Calculated properties

| Crystal | Space group | System | Method | Remark | Electron affinity [eV] | experiment |
|---|---|---|---|---|---|---|
| InGaSe2 | P-3m1 | sheet, 2 layers | LDA | - | 4.76 | - |
| SeTe$_{4}$Zn$_{5}$ | #82 | (100)-oriented surface, thickness t = 4.7 Å | HSE06@PBE | - | 3.32 | - |
| Hg2ZnS2Se | P3m1 | (11-20) surface, 8.3 Å film | PBEsol+D3(BJ) | - | 4.73 | - |
| rhombohedral BiAlO3 | R3c | (11-20) surface, 5.4 Å film | PBE+D4 | - | 2.01 | - |
| SiGeO4 | P21 | (100) surface, 4.3 Å film | HSE06@PBE | - | 3.33 | - |
| alpha-quartz silicon(IV) oxide | - | (0001)-oriented surface, thickness t = 9.2 Å | HSE03 | - | 4.51 | SiO2 (amorphous): electron affinity 0.9 eV (298 K) |
| AlGaO$_{3}$ | #148 | (0001)-oriented surface, thickness t = 4.5 Å | WC | - | 3.27 | - |
| KO3Cl | Pnma | (100) surface, 6.9 Å film | r2SCAN | - | 0.67 | - |
| Ca$_{4}$OP$_{2}$ | #139 | (100)-oriented surface, thickness t = 11.3 Å | r2SCAN+rVV10 | - | 2.66 | - |
| Br$_{6}$GeZn | #146 | ultrathin sheet, layer number N = 1 | HSE06@PBE | - | 5.27 | - |
| MoPtS$_{3}$Se | #6 | ultrathin sheet, layer number N = 1 | rVV10 | doubtful | 5.48 | - |
| Ge$_{5}$SSe$_{2}$Te$_{2}$ | #8 | (010)-oriented surface, thickness t = 4.0 Å | PBEsol | - | 4.05 | - |
| CdZnS2 | R3m | (11-20) surface, 6.0 Å film | PBE | - | 3.97 | - |
| Hf$_{3}$S$_{8}$Ti | - | ultrathin sheet | r2SCAN | - | 5.47 | - |
| HT-clinoenstatite magnesium metasilicate | - | (001)-oriented surface, thickness t = 5.0 Å | revPBE | - | 2.39 | - |
| 1T-SSeSn | - | ultrathin sheet, N = 4 layers | PBE+D3 | doubtful | 5.71 | - |
| InB2N3 | R-3c | sheet, 3 layers | rev-vdW-DF2 | - | 3.54 | - |
| GeO$_{4}$Sn$_{2}$Zn | #6 | ultrathin sheet, layer number N = 1 | HSE06@PBE | doubtful | 2.27 | - |
| γ-zinc(II) chloride | - | ultrathin sheet, layer number N = 1 | r2SCAN+D3(BJ) | - | 3.13 | - |
| MgO$_{2}$Zn | #40 | (100)-oriented surface, thickness t = 14.8 Å | PBE | - | 3.80 | - |
| HgSSeZn | #160 | (11-20)-oriented surface, thickness t = 6.2 Å | PBE | - | 4.42 | - |
| hafnium zirconate (HfZrO$_{4}$) | #11 | (010)-oriented surface, thickness t = 3.6 Å | PBEsol | - | 2.57 | - |
| Pb$_{5}$S$_{4}$Se | #166 | (11-20)-oriented surface, thickness t = 4.2 Å | PBE | - | 2.93 | - |
| InGaSb2 | Pmn21 | (100) surface, 8.9 Å film | HSE06+D3(BJ) | - | 3.60 | - |